First-principles data

r²SCAN predicts that Sc2AsSe [P4/mmm] has a V/N of 20.4 Å³ per atom.
As measured, TaS2 (P63/mmc) has a density of 6.86 g/cm³ (hexagonal). r²SCAN+D4 gives 2H-TaS₂ a D_calc of 6.80 g/cm^3 and a N(E_F) of 0.49 per eV per atom.
r²SCAN gives Sr₂Mn₂CP₂ [No. 12] a D_calc of 3.98 g/cm^3, a cohesive energy of 4.22 eV/atom and a N(E_F) of 0.15 per eV per atom.
r²SCAN gives Zr₃Ni₄Sb₄ [No. 215] a V/N of 20.2 Å³ per atom.
HSE predicts that TbAuAs2 [Cmce] (remark: 4f levels left out) has a computed band-gap energy of 0.00 eV.
When NH4I3 (orthorhombic, Pnma) is measured, the formation enthalpy is -216 kJ/mol. r²SCAN+D4 predicts that NH₄I₃ [No. 160] has a ΔH_f of -0.35 eV/atom.
r²SCAN predicts that ZnBeS₂ [No. 122] has a V/N of 16.8 Å³ per atom.
r²SCAN predicts that Rb₃NiO₄ [No. 121] has a V/N of 20.9 Å³ per atom.
r²SCAN gives Be₂NF [No. 122] a D_calc of 2.66 g/cm^3 and a cohesive energy of 5.22 eV/atom.
HSE gives CsPbCl₃ [No. 186] a computed minimum direct band gap of 4.53 eV.
r²SCAN with spin-orbit coupling predicts that Bi2Si2O7 [P-1] has a valence-band-edge spin splitting calculated with r²SCAN of 0.000 meV, a Rashba spin-orbit coupling strength at the top of the valence band in r2SCAN of 0.00 eV Å, a r2SCAN spin splitting at the conduction band minimum of 0.000 meV, an α_R (CBM, r2SCAN) of 0.00 eV Å and a valley splitting at the valence band maximum (r2SCAN) of 0.000 meV.
GGA-PBE predicts that Li₅OBr₃ [No. 123] has a computed band-gap energy of 3.63 eV.
HSE gives CuCo₂InTe₄ [No. 121] a computed minimum direct band gap of 2.09 eV.
r²SCAN+rVV10 gives RbMgSiSe₃ [No. 8] a D_calc of 3.79 g/cm^3 and a cohesive energy of 3.73 eV/atom.
GGA-PBE gives MnRuAs [No. 189] a D_calc of 8.64 g/cm^3, a ΔE vs. competing phases of 23 meV per atom, a cohesive energy of 4.72 eV/atom and a N(E_F) of 0.43 per eV per atom.
r²SCAN+rVV10 predicts that Ba₂Mn₂BiSb₃ [No. 44] has a V/N of 31.1 Å³ per atom.